First-principles data

We ran PBEsol+DMFT on NbMo3Se7Te in P3m1, no. 156 (-2% biaxial strain in the (0001) plane) and found that its largest persistent d-electron local moment in the paramagnet is 0.213 Bohr magnetons, its instantaneous d-shell moment (maximum over sites) is 1.760 Bohr magnetons and its mass enhancement m*/m is 1.120.

When Nb5Fe in P4/mmm, no. 123 is calculated with PBEsol+DMFT, the largest persistent d-electron local moment in the paramagnet is 0.640 Bohr magnetons, the instantaneous d-shell moment (maximum over sites) is 1.936 Bohr magnetons and the mass enhancement m*/m is 1.369.

When Fe3Co2PtNi2 in Fmmm, no. 69 is calculated with PBEsol+DMFT, the largest persistent d-electron local moment in the paramagnet is 2.331 Bohr magnetons and the instantaneous d-shell moment (maximum over sites) is 2.637 Bohr magnetons.

When Rh3Zn in Imm2, no. 44 is calculated with PBEsol+DMFT, the largest persistent d-electron local moment in the paramagnet is 0.085 Bohr magnetons, the instantaneous d-shell moment (maximum over sites) is 1.254 Bohr magnetons and the mass enhancement m*/m is 1.198.

We ran PBEsol+DMFT on CaVNO2 in I4/mcm (on the lattice of CaTaNO2) and found that its largest persistent d-electron local moment in the paramagnet is 0.062 Bohr magnetons, its instantaneous d-shell moment (maximum over sites) is 1.532 Bohr magnetons and its mass enhancement m*/m is 1.114.

We ran PBEsol+DMFT on Ti2O in P42/mnm and found that its largest persistent d-electron local moment in the paramagnet is 0.136 Bohr magnetons, its instantaneous d-shell moment (maximum over sites) is 1.593 Bohr magnetons and its mass enhancement m*/m is 1.251.

When Ru5Pt4 in I4/mmm, no. 139 (+3% uniaxial strain along [110]) is calculated with PBEsol+DMFT, the largest persistent d-electron local moment in the paramagnet is 0.165 Bohr magnetons, the instantaneous d-shell moment (maximum over sites) is 1.603 Bohr magnetons and the mass enhancement m*/m is 1.178.

When Hf2ReRh in P4/mmm is calculated with PBEsol+DMFT, the largest persistent d-electron local moment in the paramagnet is 0.031 Bohr magnetons, the instantaneous d-shell moment (maximum over sites) is 1.219 Bohr magnetons and the mass enhancement m*/m is 1.037.

We ran PBEsol+DMFT on V2MoSeTe5 in Cm, no. 8 and found that its largest persistent d-electron local moment in the paramagnet is 0.658 Bohr magnetons, its instantaneous d-shell moment (maximum over sites) is 1.983 Bohr magnetons and its mass enhancement m*/m is 1.495.

When Fe4IrGa5 in P4/mmm, no. 123 (on the lattice of Fe4IrAl5) is calculated with PBEsol+DMFT, the largest persistent d-electron local moment in the paramagnet is 0.695 Bohr magnetons, the instantaneous d-shell moment (maximum over sites) is 1.800 Bohr magnetons and the mass enhancement m*/m is 1.746.

When ordered SrCuCrTe0.5S2.5 in Pm, no. 6 is calculated with PBEsol+DMFT, the largest persistent d-electron local moment in the paramagnet is 3.209 Bohr magnetons and the instantaneous d-shell moment (maximum over sites) is 3.402 Bohr magnetons.

When CrTiN2 in Cm, no. 8 is calculated with PBEsol+DMFT, the largest persistent d-electron local moment in the paramagnet is 1.913 Bohr magnetons and the instantaneous d-shell moment (maximum over sites) is 2.458 Bohr magnetons.

When TaFe6Ga in P4/mmm, no. 123 is calculated with PBEsol+DMFT, the largest persistent d-electron local moment in the paramagnet is 1.574 Bohr magnetons and the instantaneous d-shell moment (maximum over sites) is 2.196 Bohr magnetons.

We ran PBEsol+DMFT on HfMnIr2Co2Ga2 in P-4m2, no. 115 and found that its largest persistent d-electron local moment in the paramagnet is 3.422 Bohr magnetons and its instantaneous d-shell moment (maximum over sites) is 3.609 Bohr magnetons.

We ran PBEsol+DMFT on FeCo2Pt in P4/mmm, no. 123 and found that its largest persistent d-electron local moment in the paramagnet is 2.283 Bohr magnetons and its instantaneous d-shell moment (maximum over sites) is 2.628 Bohr magnetons.

When CoNi3 in P-6m2, no. 187 (+0.5% biaxial strain in the (0001) plane) is calculated with PBEsol+DMFT, the largest persistent d-electron local moment in the paramagnet is 1.026 Bohr magnetons, the instantaneous d-shell moment (maximum over sites) is 1.691 Bohr magnetons and the mass enhancement m*/m is 2.375.

We ran PBEsol+DMFT on FeAl (iron monoaluminide) in Pm-3m, no. 221 (-2% uniaxial strain along [110]) and found that its largest persistent d-electron local moment in the paramagnet is 0.576 Bohr magnetons, its instantaneous d-shell moment (maximum over sites) is 1.720 Bohr magnetons and its mass enhancement m*/m is 1.744.

We ran PBEsol+DMFT on CaRuC in P4/nmm, no. 129 (at 3 GPa) and found that its largest persistent d-electron local moment in the paramagnet is 0.053 Bohr magnetons, its instantaneous d-shell moment (maximum over sites) is 1.484 Bohr magnetons and its mass enhancement m*/m is 1.049.

When ZrTiVN3 in P3m1 (-4.5% biaxial strain in the (11-20) plane) is calculated with PBEsol+DMFT, the largest persistent d-electron local moment in the paramagnet is 0.882 Bohr magnetons, the instantaneous d-shell moment (maximum over sites) is 1.931 Bohr magnetons and the mass enhancement m*/m is 1.917.

We ran PBEsol+DMFT on V3Se4 in P-1, no. 2 (+2.25% uniaxial strain along [100]) and found that its largest persistent d-electron local moment in the paramagnet is 2.195 Bohr magnetons and its instantaneous d-shell moment (maximum over sites) is 2.604 Bohr magnetons.

When Co2AgAl3 in P3m1, no. 156 (on the lattice of Co2CuAl3) is calculated with PBEsol+DMFT, the largest persistent d-electron local moment in the paramagnet is 1.152 Bohr magnetons, the instantaneous d-shell moment (maximum over sites) is 1.713 Bohr magnetons and the mass enhancement m*/m is 2.602.

When FeCo2Ga in Fm-3m, no. 225 (at 4.5 GPa) is calculated with PBEsol+DMFT, the largest persistent d-electron local moment in the paramagnet is 2.571 Bohr magnetons and the instantaneous d-shell moment (maximum over sites) is 2.778 Bohr magnetons.

We ran PBEsol+DMFT on Pd4ZnO8 in R-3m, no. 166 and found that its largest persistent d-electron local moment in the paramagnet is 1.654 Bohr magnetons and its instantaneous d-shell moment (maximum over sites) is 1.743 Bohr magnetons.

We ran PBEsol+DMFT on CoBi2O6 in P-31m, no. 162 and found that its largest persistent d-electron local moment in the paramagnet is 2.820 Bohr magnetons and its instantaneous d-shell moment (maximum over sites) is 2.863 Bohr magnetons.